Simulation summary

Task: estimate the ωB97M-V/C-PCM//B3LYP-D4 result for H3O⁺-mediated In–As bond hydrolysis in In(OH)2(H2O)–AsH2 (InAs cluster model) in aqueous solution (6 additional explicit water molecules, 1 M etchant, hydrolysis) (remark: this method missed its lab check; the change with temperature is unreliable; the metal has fewer neighbors than in many solids, so may react far more easily than its film; the metal may hold too few waters; ωB97M-V's barriers on metals are below measured ones).
Answer: log10 k (Eyring, per bond, k in s⁻¹, 80 °C, 1 M etchant) -3.5 and log10 k (Eyring, per bond, k in s⁻¹, 160 °C, 1 M etchant) -0.5

Q: What does LAK on r²SCAN+rVV10 geometries give for 2H-MoS2:Si (P63/mmc, [Si] = 7.7×10²⁰ cm⁻³, 2.08% of S sites) (bulk layered structure, periodically repeated neutral impurities, r2SCAN+rVV10 lattice of the pure host, spin-orbit coupling not included) (remark: not checked against measurements; the valence band edge is ill-defined)?
A: The change in energy with doping of the lowest level arising from valence band edge splitting is -0.203 eV, the share of the valence-band-edge spectral weight in the lowest split level is 53 %, the shift caused by doping in the second lowest of the levels split from the top of the valence band is 0.393 eV and the second-lowest-sublevel spectral weight of the split valence band edge E_v is 44 %.

Task: estimate the r²SCAN+rVV10 result for one N atom on free-standing monolayer 1H-MoS2 lacking two S atoms, one from each face and as near each other as possible (at the top of the permeation barrier) (remark: bonds of the sheet break open).
Answer: frozen-sheet ν̃_harm of the highest guest mode 709 cm^-1, 2nd highest harmonic normal-mode frequency of the guest with all host atoms fixed 687 cm^-1 and partial-Hessian harmonic wavenumber of the guest, 3rd highest mode, imaginary reported as negative -293 cm^-1

Task: estimate the LDA result for a monolayer of TiOI2 isostructural with NbOI2 (energy-minimized from a polar starting model) (remark: the same calculation in r2SCAN+rVV10 missed its lab check; rough, as the gap is nearly or fully closed).
Answer: polar displacement of the metals along the metal-oxygen chain axis 0.064 Å

Q: What does CCSD(T)//ωB97X-D3(BJ) give for electron-impact ion-pair formation from gas-phase SnF4(NH3) giving SnF3(NH3)⁺ and F⁻ (remark: not checked against measurements)?
A: The thermochemical threshold E_th(0 K) is 9.26 eV.

Q: What does r²SCAN+rVV10//rev-vdW-DF2 give for the reaction Ru(dmbd)(CO)3* → Ru(CO)3* + dmbd* on Al-terminated RuAl(100) precovered with 1.9 CH3CH(CH2)CH3 per nm² (1.61 nm² cell, dmbd: 2,3-dimethylbutadiene) (remark: the same calculation in rev-vdW-DF2 missed its lab check on clean surfaces' barriers; DFT didn't follow the whole path)?
A: The reaction barrier measured from the adsorbed reactant is 0.42 eV.

Q: What does rev-vdW-DF2 give for CH3CH2CHC adsorbed on Al/Cu-terminated η2-CuAl (001) (b < c < a axis convention) (remark: this method missed its lab check)?
A: The ΔE_f [CH4(g)/H2(g) reference] is 3.97 eV.

Task: estimate the r2SCAN result for an ordered alloy with Te on 1 of 16 Mo sites in Mo [Im-3m] (neutral Mo15Te cell of symmetry Pm-3m, in tension along [100], other stresses relaxed).
Answer: transverse strain ε_[010] under an applied tensile strain of 1% -0.3 %, transverse strain ε_[010] under an applied tensile strain of 2.5% -0.7 %, transverse strain ε_[010] under an applied tensile strain of 5% -1.4 %, transverse strain ε_[010] under an applied tensile strain of 7.5% -2.1 %, transverse strain ε_[010] under an applied tensile strain of 10% -2.9 % and transverse strain ε_[010] under an applied tensile strain of 12.5% -3.7 %

Task: estimate the r²SCAN+rVV10 result for polar orthorhombic (Pca21) Hf0.5Zr0.5O2 ((101) film biaxially strained by +2%, one Hf16Zr16O64 SQS, P reversal in 32 f.u., lowest path found, path unconstrained).
Answer: volume per cation site (TS) 33.95 Å3 and theoretical band gap (at the transition state) 4.67 eV

Q: What does r²SCAN+rVV10//rev-vdW-DF2 give for the reaction Rh(hfac)(CO)2* → Rh(CO)2* + hfac* on Rh(211) precovered with 10.1 H per nm² (1.78 nm² cell, hfac: hexafluoroacetylacetonate) (remark: the same calculation in rev-vdW-DF2 missed its lab check on clean surfaces' barriers; the barrier may be far too high, as the path may not begin at the reactant's lowest pose; DFT didn't follow the whole path; the slab's lower magnetic state isn't used; it binds differently on the clean surface; the clean surface's value is doubtful)?
A: The E_TS(covered) − E_TS(clean), both relative to the gas phase is 1.42 eV.

Q: What does ωB97M-V//ωB97X-D3(BJ) give for TaF4(NiPr2)⁺(g) → TaF4(g) + NiPr2⁺(g, rearranged) (remark: not checked against measurements; the ion is at best metastable)?
A: The ΔE_diss(0 K) is -0.05 eV.

Task: estimate the LAK on r²SCAN geometries result for a Ga atom (bonded to 5 O; 3.29 Å from the defect) at interstitial H (charge +1; as a hydroxyl; nearest metals Ga at 2.5 Å, In at 2.6 Å, Ga at 2.6 Å, In at 2.7 Å and In at 2.9 Å) in amorphous In-Ga mixed oxide with a molar In-to-Ga ratio of 1:2 (remark: such values missed their lab check; a learned potential made the glass).
Answer: C_Q(⁷¹Ga) -13.7 MHz

Task: estimate the r2SCAN result for a substitutional Au impurity at the Zn site (Au_Zn) in zinc-blende ZnS [F-43m] (total magnetic moment 2 μB for q = +1 and 1 μB for q = 0) (remark: such values missed their lab check).
Answer: 1D effective phonon energy ħΩ, charge +1, +1/0 CCD 8 meV, lattice relaxation energy in charge state 0, starting from the relaxed structure of charge state +1 0.16 eV, Huang–Rhys factor for lattice relaxation after the charge-state change +1 → 0, evaluated in charge state 0 11, 1D effective phonon energy ħΩ, charge 0, +1/0 CCD 9 meV and full width at half maximum of the emission band at 0 K for electron capture at charge +1 0.16 eV

Task: estimate the HSE06 result for La on Al's site near the interface of amorphous Al2O3 on amorphous InGa3Zn2O8 (0.4 Å into the amorphous InGa3Zn2O8 from interface 1, at a site bonded to 5 O) (remark: one site in one model; a metastable level; the glass itself may hold the carrier; includes a wider rearrangement of the stack; involves a charge at which the stack's own anions bond to each other; not converged with the cell's size; includes rebonding).
Answer: total mass-weighted displacement, +2/+1 20.6 amu^½ Å

Task: estimate the r²SCAN on r²SCAN+rVV10 geometries result for the reaction Si-O + HCl → Si-Cl + H-O of one molecule with one Si-O bond in amorphous Si4O5N2 (at one 1.61 Å bond picked as typical, with the attacked Si bonded to 2 O and 2 N, and the leaving O to 2 Si at an angle of 167° to the bond) (remark: not checked against measurements; a learned potential made the glass).
Answer: reactant complex energy with respect to the isolated molecule and the empty glass 0.82 eV

Q: What does r²SCAN+rVV10 with HSE06 band edges give for a substitutional Nb impurity at the Al site (Nb_Al) in ordered AlSb0.75As0.25 [P-43m] (ordered structure, atoms exchanged with the bulk elements) (remark: not checked against measurements)?
A: The formation energy (E_F = E_g/2) is 2.10 eV and the defect charge state q (E_F at midgap) is 0.00 e.